crystal	space group	system	functional	remark	result
Pd2AgSe4	I41/amd, No. 141	Au_Ag, 1 in 4	GGA-PBEsol	-	density of states within about 0.4 eV of the Fermi level 0.471 states/eV per atom
La2Ni9Si	Cmmm, No. 65	-	r²SCAN	-	density of states within about 0.4 eV of the Fermi level 0.865 states/eV per atom
FrTl2In	P21/m, No. 11	-	GGA-PBEsol	-	density of states within about 0.4 eV of the Fermi level 0.496 states/eV per atom
Ni2AuIn	P4/mmm, No. 123	-	r²SCAN	doubtful: the average over energy may be far from the value at the Fermi level itself, and can even change the other way	density of states within about 0.4 eV of the Fermi level 0.554 states/eV per atom
BaPtN	P42/mmc, No. 131	O_i (q = 0), 24-atom cell	AM05	-	density of states within about 0.4 eV of the Fermi level 0.335 states/eV per atom
Sc4Ni5Zn	P4/mmm, No. 123	C_i (q = 0), 40-atom cell	HSE	doubtful: the cells may differ in a second way, such as a distortion that only some of them made, so their differences needn't come from the stated change	density of states within about 0.4 eV of the Fermi level 0.395 states/eV per atom
Pd3CuSe6	R3	C substituting for Se (site 1 of 2), 1 in 24	GGA-PBEsol	-	density of states within about 0.4 eV of the Fermi level 0.477 states/eV per atom
LaScCo2GeSi	Imm2	-	GGA-PBEsol	-	density of states within about 0.4 eV of the Fermi level 0.721 states/eV per atom; shear modulus (Hill average) 32.96 GPa; Young's modulus (Hill average) 84.96 GPa; highest zone-centre vibration of the computed cell 386.2 cm⁻¹; Poisson's ratio (Hill average) 0.289; longitudinal speed of sound in a polycrystal 4.195 km/s